the reaction Rh(acac)(cod)(g) → Rh(s) + Hacac(g) + 4 C2H2(g) + 3/2 H2(g) (Hacac: acetylacetone (enol), acac: acetylacetonate, cod: 1,5-cyclooctadiene) was studied in CCSD(T) with measured sublimation enthalpies, where its ΔH_298K for the reaction equals 8.45 eV. Within r2SCAN on HSE06 geometries, O on C's site next to a vacancy of C in C (Fd-3m) (charge +1, spin 1/2, about Cs symmetry, nucleus: C with 3 C at 1.49 to 1.51 Å, with the most spin, mean of 2 alike) (remark: may be spin-contaminated; in a test radical the isotropic part was over 25% off the all-electron value) is found to have an isotropic ¹³C hyperfine coupling constant of 242 MHz and a dipolar ¹³C hyperfine coupling constant T (A∥ = a_iso + 2T) of 64.2 MHz. Within DD-r2SCAN, a nearest-neighbor Ti_{Si}–Be_{Si} pair in 4H-carborundum (hk configuration on Si sites, total magnetic moment 1 μ_B for q = -1 and 0 μ_B for q = -2) (remark: such values missed their lab check) is found to have a vertical PL energy, conduction band electron captured by the defect at q = -1 of 1.50 eV, a vertical photoionisation energy for electron release from charge state -2 of 2.71 eV, a vertical emission energy for recombination of a valence band hole with the defect in charge state -2 of 0.79 eV and a vertical photoionization energy for hole emission from charge state -1 of 2.00 eV. O-adsorbed NiSi(010) (7.1 atoms/nm² on the bare surface, Pnma setting with b shortest) (1.13 nm² slab cell) was studied in rev-vdW-DF2//r2SCAN+rVV10 (remark: a rebuilt layer, which a real surface needn't reach; the starting surface has a lower form), where its surface work function equals 5.57 eV and its Δφ vs. the unmodified surface equals 0.70 eV. the reaction Ir(CH2CHCH2)3* → Ir(CH2CHCH2)2(CH2CHCH)* + H* on Ir(211) precovered with 7.7 CO per nm² (1.82 nm² cell) was studied in rev-vdW-DF2, where its breaking C-H bond distance at the TS equals 1.57 Å, its imaginary frequency of the transition state (magnitude, rigid slab) equals 749 cm^-1, its net atomic Bader charges summed over the adsorbate in the transition state equals 0.14 e and its ZPE correction to the forward barrier equals -0.16 eV. An O atom (in C2H3O2, which has no bond to the surface; bonded to C; accepting 3 H bonds from N; one of 2 alike) of reacted acetic acid (split into C2H3O2 (with no bond to the surface) and H (on N)) on AlN(10-10) with 1 ML of NH2 on Al and 1 ML of H on N (1 ML = one per top-layer atom of that element) (areal coverage of 1.08 per square nanometer) was studied in HSE06 ΔSCF on r2SCAN+rVV10 geometries (remark: not checked against measurements; other products may be lower), where its chemical shift ΔE_b of the oxygen 1s binding energy relative to oxygen bonded to carbon in AcOH vapour equals -3.34 eV. A Zn atom (bonded to 4 O; 3.05 Å from the defect) at an O vacancy (charge +2; the missing O was bonded to 1 In and 3 Zn; nearest metals In at 1.9 Å, Zn at 2.2 Å, Zn at 2.6 Å, Zn at 3.0 Å and Zn at 3.3 Å) in amorphous InZnO_x (In/Zn = 1/1) was studied in HSE06 on r2SCAN geometries (remark: such values missed their lab check; a learned potential made the glass; includes a lasting rearrangement of the glass), where its nuclear quadrupole coupling constant C_Q of ⁶⁷Zn equals 50.5 MHz. Within HISS, a nearest-neighbor P_{Si}–Mg_{Si} pair in low quartz (silicon(IV) oxide) (spin magnetic moments of 1 and 0 μB in charge states 0 and -1, respectively) is found to have a mass-weighted lattice relaxation ΔQ between the 0 and -1 charge states of 2.73 amu^½ Å and a largest atomic displacement between the 0 and -1 charge states of 0.23 Å. A surface Co atom (bonded to 9 Co, and to Co of the adsorbate; 0.1 Å below the adsorbate-free surface's top heavy atom; one of 2 alike) beside intact adsorbed CoCp2 on bare Co(0001) (coverage 1.19 per nm²) was studied in RPBE ΔSCF on r2SCAN+rVV10 geometries (remark: its lab check passed, but had no case like this; partly dissociated, with a bond stretched by over 18%; at best metastable, as a reacted form is lower; about the mean of a spin-split line), where its E_B(Co 2p3/2) − E_B(substrate Co 2p3/2) equals 0.03 eV. An N atom (bonded to 2 C and Ta; N-C 1.43 to 1.45 Å, N-Ta 2.04 Å; one of 4 alike) of intact adsorbed Ta(NMe2)5 on clean C54-TiSi2(001) (areal coverage of 0.64 per square nanometer) was studied in PBEsol ΔSCF on r2SCAN+rVV10 geometries (remark: not checked against measurements; the thin slab distorts; the surface is metastable, as it has a lower form; at best metastable, as a reacted form is lower; the hole is probably overscreened in this small cell), where its core-level N 1s binding-energy shift (relative to N bonded to 2 C and Ta in gaseous Ta(NMe2)5, a mean over 4 such atoms, after adding the adsorbate-free surface's work function) equals -0.49 eV. the gas-phase proton-transfer reaction In(CH3)Cl2 + HCl → InCl3 + CH4 was studied in ωB97X-D3(BJ), where its new In–Cl bond length in the first product equals 2.28 Å, its BO_Mayer(In–Cl) of the new bond in product 1 equals 1.06, its Hirshfeld atomic charge of indium in product 1 equals 0.67 e, its new H–C bond length in the second product equals 1.10 Å and its MBO(H–C) for the new bond in the second product equals 1.00. an extra S atom in amorphous WSi2 (in one cell, at the highest saddle of the easiest endless path, with nearby atoms Si 2.17, W 2.36, W 2.37, Si 2.45, W 2.78 Å away, without zero-point energy) was studied in PBEsol on rescaled r2SCAN geometries (remark: not checked against measurements; a most stable site has a host atom moved to another place, and a lower one may have been missed; for H in metallic glasses such barriers are mostly above the measured ones; a learned potential made the glass), where its diffusion activation energy E_D equals 3.07 eV.